Computed values

- half-Heusler ZrCoBi, +3% biaxial strain in the (110) plane: GLLB-SC orientationally averaged effective hole mass (harmonic average) 0.353 m₀
- orthorhombic SrH₂, -3.6% biaxial strain in the (001) plane, other dimensions held: WC orientationally averaged effective hole mass (harmonic average) 1.797 m₀, strain energy E_s 11.68 meV per atom, direction-averaged in-plane stress σ_ip (positive for tension) -3.935 GPa
- ZrSSe, two-dimensional (2D) nanosheet: PBE orientationally averaged effective hole mass (harmonic average) 0.191 m₀, average in-plane Young's modulus Y_2D 67.19 N/m
- cubic La₂Ti₂O₇ (space group Fd3̄m, no. 227), on the lattice of La2Zr2O7: LDA (remark: doubtful) orientationally averaged effective hole mass (harmonic average) 0.667 m₀
- trigonal Y₂AlN₃ (space group P3̄m1, no. 164), at 8 GPa: PBEsol (remark: doubtful: the gap is so narrow that the bands may be inverted) orientationally averaged effective hole mass (harmonic average) 0.410 m₀
- BaSrHfZrO6 (space group R-3m), +1% uniaxial strain along [1-100]: PBEsol (remark: doubtful) orientationally averaged effective hole mass (harmonic average) 1.192 m₀
- monoclinic CdSnSi₂O₆ (space group C2/c, no. 15), +2.4% biaxial strain in the (001) plane: PBEsol orientationally averaged effective hole mass (harmonic average) 1.327 m₀, strain energy E_s 6.693 meV per atom, direction-averaged in-plane stress σ_ip (positive for tension) 3.561 GPa
- rhombohedral Mg₆ZnO₇ (space group R3̄m, no. 166), -0.8% uniaxial strain along [0001]: PBE orientationally averaged effective hole mass (harmonic average) 1.937 m₀, strain energy E_s 0.659 meV per atom, tension-positive uniaxial stress -2.462 GPa
- Si clathrate VIII, at 1 GPa: SCC-DFTB (tight binding) orientationally averaged effective hole mass (harmonic average) 1.407 m₀; vs experiment: Si (Fd-3m) at ambient pressure: hole mass 0.49 m_e (300 K)
- CsF, sheet, on the lattice of TlF: r2SCAN (remark: doubtful) orientationally averaged effective hole mass (harmonic average) 3.837 m₀
- monoclinic HfTi₂SiO₈ (space group Pm, no. 6), -1.5% uniaxial strain along [010]: GLLB-SC orientationally averaged effective hole mass (harmonic average) 2.080 m₀
- orthorhombic ordered Zr₀.₂₅Ti₀.₇₅O₂ (space group C222, no. 21), +2.4% shear strain between [100] and [010]: PBEsol (remark: doubtful: the cells may differ in a second way, such as a distortion that only some of them made, so their differences needn't come from the stated change) orientationally averaged effective hole mass (harmonic average) 2.569 m₀